{"formula": "Cs31Ti8O31", "sg": "P1", "xc": "r2SCAN+U", "density [g cm⁻³]": 4.59, "decomposition energy ΔEd (compound minus competing phases) [meV per atom]": 52}
{"formula": "LaNb3Ga2B4", "sg": "C2/c", "xc": "DFT-r2SCAN", "density [g cm⁻³]": 6.73, "decomposition energy ΔEd (compound minus competing phases) [meV per atom]": 64, "cohesive energy Ec [eV atom⁻¹]": 6.13, "D(EF) [per eV per atom]": 0.36}
{"formula": "Cu3WSe5", "sg": "P3", "xc": "r2SCAN+rVV10", "density [g cm⁻³]": 7.03, "decomposition energy ΔEd (compound minus competing phases) [meV per atom]": 15, "cohesive energy Ec [eV atom⁻¹]": 4.13, "D(EF) [per eV per atom]": 0.41}
{"formula": "Ti3Si4", "sg": "Cmcm", "xc": "DFT-r2SCAN", "density [g cm⁻³]": 4.15, "decomposition energy ΔEd (compound minus competing phases) [meV per atom]": 105, "cohesive energy Ec [eV atom⁻¹]": 5.26, "D(EF) [per eV per atom]": 0.48}
{"formula": "MgAg4Bi2", "sg": "C2/c", "xc": "r2SCAN+rVV10", "density [g cm⁻³]": 9.30, "decomposition energy ΔEd (compound minus competing phases) [meV per atom]": 34, "cohesive energy Ec [eV atom⁻¹]": 2.84, "D(EF) [per eV per atom]": 0.26}
{"formula": "U4Co3Ni", "sg": "R3", "xc": "DFT-r2SCAN", "density [g cm⁻³]": 15.94, "decomposition energy ΔEd (compound minus competing phases) [meV per atom]": 25, "cohesive energy Ec [eV atom⁻¹]": 5.23, "D(EF) [per eV per atom]": 0.94}
{"formula": "Sn2O", "sg": "P-1", "xc": "r2SCAN+rVV10", "density [g cm⁻³]": 5.91, "decomposition energy ΔEd (compound minus competing phases) [meV per atom]": 44, "cohesive energy Ec [eV atom⁻¹]": 4.19, "D(EF) [per eV per atom]": 0.02}
{"formula": "PtGeTe", "sg": "Pca2_1", "xc": "r2SCAN+rVV10", "density [g cm⁻³]": 10.61, "decomposition energy ΔEd (compound minus competing phases) [meV per atom]": 9, "cohesive energy Ec [eV atom⁻¹]": 4.73}
{"formula": "GeNb2O7", "sg": "P1", "xc": "r2SCAN+rVV10", "density [g cm⁻³]": 5.60, "decomposition energy ΔEd (compound minus competing phases) [meV per atom]": 61, "cohesive energy Ec [eV atom⁻¹]": 6.32}
{"formula": "CoCu2GeAs3", "sg": "P4/nmm", "xc": "r2SCAN+rVV10", "density [g cm⁻³]": 6.98, "decomposition energy ΔEd (compound minus competing phases) [meV per atom]": 207, "cohesive energy Ec [eV atom⁻¹]": 3.75, "D(EF) [per eV per atom]": 0.36}
{"formula": "CaCl2", "sg": "Fm-3m", "xc": "DFT-r2SCAN", "density [g cm⁻³]": 2.45, "decomposition energy ΔEd (compound minus competing phases) [meV per atom]": 44, "cohesive energy Ec [eV atom⁻¹]": 4.25, "measured": "CaCl2 (Pnnm): density = 2.2 g/cm³ (given as relative density), cohesive energy = 1217.4 kJ/mol (298 K, enthalpy of atomisation at 298.15 K)"}
{"formula": "Mg4HgO5", "sg": "P6_3/mmc", "xc": "r2SCAN+rVV10", "density [g cm⁻³]": 5.87, "decomposition energy ΔEd (compound minus competing phases) [meV per atom]": 130, "cohesive energy Ec [eV atom⁻¹]": 4.61}
{"formula": "ScIrZnGa", "sg": "F-43m", "xc": "DFT-r2SCAN", "density [g cm⁻³]": 9.98, "decomposition energy ΔEd (compound minus competing phases) [meV per atom]": 195, "cohesive energy Ec [eV atom⁻¹]": 4.43, "D(EF) [per eV per atom]": 0.45}
{"formula": "LuOsPd", "sg": "P1", "xc": "DFT-r2SCAN", "density [g cm⁻³]": 14.68, "decomposition energy ΔEd (compound minus competing phases) [meV per atom]": 101, "cohesive energy Ec [eV atom⁻¹]": 6.10, "D(EF) [per eV per atom]": 0.65}
{"formula": "Mg3Zn2O5", "sg": "R-3m", "xc": "DFT-r2SCAN", "density [g cm⁻³]": 4.98, "decomposition energy ΔEd (compound minus competing phases) [meV per atom]": 41, "cohesive energy Ec [eV atom⁻¹]": 4.62}
{"formula": "AgInAsO5", "sg": "C2/m", "xc": "r2SCAN+rVV10", "density [g cm⁻³]": 5.57, "decomposition energy ΔEd (compound minus competing phases) [meV per atom]": 129, "cohesive energy Ec [eV atom⁻¹]": 4.06}
{"formula": "Na4CdO3", "sg": "P2_1/c", "xc": "r2SCAN+rVV10", "density [g cm⁻³]": 3.65, "decomposition energy ΔEd (compound minus competing phases) [meV per atom]": 21, "cohesive energy Ec [eV atom⁻¹]": 3.17}
{"formula": "YZrAsS5", "sg": "P2_1", "xc": "r2SCAN+rVV10", "density [g cm⁻³]": 4.22, "decomposition energy ΔEd (compound minus competing phases) [meV per atom]": 67, "cohesive energy Ec [eV atom⁻¹]": 5.04}
{"formula": "K3Tl2Sn4", "sg": "Immm", "xc": "DFT-r2SCAN", "density [g cm⁻³]": 5.03, "decomposition energy ΔEd (compound minus competing phases) [meV per atom]": 39, "cohesive energy Ec [eV atom⁻¹]": 2.39}
{"formula": "Ca4SiO2", "sg": "P4mm", "xc": "DFT-r2SCAN", "density [g cm⁻³]": 2.74, "decomposition energy ΔEd (compound minus competing phases) [meV per atom]": 42, "cohesive energy Ec [eV atom⁻¹]": 4.72, "D(EF) [per eV per atom]": 0.09}
{"formula": "Cs2SbH", "sg": "P4/nmm", "xc": "r2SCAN+rVV10", "density [g cm⁻³]": 3.46, "cohesive energy Ec [eV atom⁻¹]": 2.13}
{"formula": "Si3B4", "sg": "P1", "xc": "DFT-r2SCAN", "density [g cm⁻³]": 2.36, "decomposition energy ΔEd (compound minus competing phases) [meV per atom]": 66, "cohesive energy Ec [eV atom⁻¹]": 5.50, "D(EF) [per eV per atom]": 0.13}
{"formula": "AlSi2Bi", "sg": "P222_1", "xc": "r2SCAN+rVV10", "density [g cm⁻³]": 4.73, "decomposition energy ΔEd (compound minus competing phases) [meV per atom]": 203, "cohesive energy Ec [eV atom⁻¹]": 3.78, "D(EF) [per eV per atom]": 0.03}
{"formula": "Pd2Ir2S5", "sg": "P1", "xc": "r2SCAN+rVV10", "density [g cm⁻³]": 8.18, "decomposition energy ΔEd (compound minus competing phases) [meV per atom]": 98, "cohesive energy Ec [eV atom⁻¹]": 4.78, "D(EF) [per eV per atom]": 0.18}
{"formula": "Sc2MnCo5B2", "sg": "P4/mbm", "xc": "DFT-r2SCAN", "density [g cm⁻³]": 6.82, "cohesive energy Ec [eV atom⁻¹]": 5.14, "D(EF) [per eV per atom]": 0.325}
{"formula": "Ga2AlSbTe6", "sg": "Cm", "xc": "r2SCAN+rVV10", "density [g cm⁻³]": 5.23, "decomposition energy ΔEd (compound minus competing phases) [meV per atom]": 51, "cohesive energy Ec [eV atom⁻¹]": 3.07}
{"formula": "Mg2HfAs", "sg": "P2/m", "xc": "r2SCAN+rVV10", "density [g cm⁻³]": 6.04, "decomposition energy ΔEd (compound minus competing phases) [meV per atom]": 77, "cohesive energy Ec [eV atom⁻¹]": 3.87, "D(EF) [per eV per atom]": 0.35}
{"formula": "BaYCuO3", "sg": "Pnma", "xc": "DFT-r2SCAN", "density [g cm⁻³]": 5.29, "decomposition energy ΔEd (compound minus competing phases) [meV per atom]": 71, "cohesive energy Ec [eV atom⁻¹]": 5.74}
{"formula": "Ba8MgCdSc2Ru2Mo2O24", "sg": "Pmm2", "xc": "r2SCAN+U+rVV10", "density [g cm⁻³]": 6.44, "decomposition energy ΔEd (compound minus competing phases) [meV per atom]": 6}
{"formula": "Zr4C3", "sg": "R-3m", "xc": "DFT-r2SCAN", "density [g cm⁻³]": 6.34, "cohesive energy Ec [eV atom⁻¹]": 7.40, "D(EF) [per eV per atom]": 0.423}
{"formula": "Mo2SiO7", "sg": "P4/mbm", "xc": "r2SCAN+rVV10", "density [g cm⁻³]": 4.64, "decomposition energy ΔEd (compound minus competing phases) [meV per atom]": 309, "cohesive energy Ec [eV atom⁻¹]": 5.78, "D(EF) [per eV per atom]": 0.25}
{"formula": "TmPtScO5", "sg": "Cm", "xc": "DFT-r2SCAN", "density [g cm⁻³]": 8.48, "decomposition energy ΔEd (compound minus competing phases) [meV per atom]": 101}